Computed values

| Formula | Space group | Case | Theory | Result |
|---|---|---|---|---|
| Sc-Nb-Zn compound Sc2NbZn | P4/mmm, No. 123 | -3.6% biaxial strain in the (100) plane | DFT-PBEsol | average volume per atom 18 Å3/atom |
| Pb2CdSe2Te | P-3m1, No. 164 | - | CAM-B3LYP+SOC | theoretical minimum direct band gap 2.790 eV |
| Cr-Co compound Cr2Co | Fd-3m, No. 227 | -0.5% biaxial strain in the (111) plane | DFT-r2SCAN | average volume per atom 11 Å3/atom |
| Bi4S4ICl3 | P3m1 | - | r2SCAN+D3(BJ) | density ρ 5.561 g cm⁻³; average distance from each atom to its closest neighbor 2.799 angstrom; a-axis lattice constant 8.091 angstrom; lattice parameter c 6.306 angstrom; mean separation ⟨d⟩ between chlorine and its 3 closest neighbors 2.921 angstrom; mean separation ⟨d⟩ between iodine and its 3 closest neighbors 3.220 angstrom |
| Y-Pt-Ag compound Y2PtAg | Amm2, No. 38 | - | DFT-r2SCAN | average volume per atom 23 Å3/atom |
| silver tin fluoride (AgSnF6) | P-1, No. 2 | -1.5% biaxial strain in the (001) plane | DFT-r2SCAN | electronic DOS in a window of about ±0.2 eV centered on the Fermi energy 0.612 states/eV per atom; energy difference ΔE with respect to the unstrained lattice 0.516 meV/atom; mean in-plane normal stress in the tension-positive convention -0.391 GPa |
| BaLaCuS2Se | Cmcm, No. 63 | - | DFT-r2SCAN | average volume per atom 27 Å3/atom |
| zinc cadmium mercury telluride (ZnCdHg2Te4) | P-42m, No. 111 | - | vdW-DF3-opt2 | VRH shear modulus G 13.58 GPa; isotropic Young's modulus in the Voigt–Reuss–Hill (VRH) scheme 36.65 GPa; elastic stiffness constant C11 51.32 GPa; elastic stiffness constant C12 35.28 GPa; elastic stiffness constant C13 35.01 GPa; elastic stiffness constant C33 51.07 GPa |
| Y3ZnHgIn | I4/mmm | - | DFT-r2SCAN | average volume per atom 25 Å3/atom |
| Hf2Mo | P-3m1 | - | DFT-HSE06 | bulk elastic modulus 142 GPa |
| InB3P3As | P3m1 | - | DFT-r2SCAN | wavenumber of the lowest-lying optical phonon at the Brillouin zone centre (negative if imaginary) 36.99 cm-1 |
| Mg2Cd2HgTe5 | R3m | -1.2% biaxial strain in the (0001) plane | DFT-r2SCAN | energy difference ΔE with respect to the unstrained lattice 2.238 meV/atom; mean in-plane normal stress in the tension-positive convention -0.871 GPa |